DFT results

rhombohedral ordered Mg0.5Cd0.5O (space group R-3m), +2% biaxial strain in the (0001) plane by rev-vdW-DF2 => mean atomic volume 11.7 Å³ per atom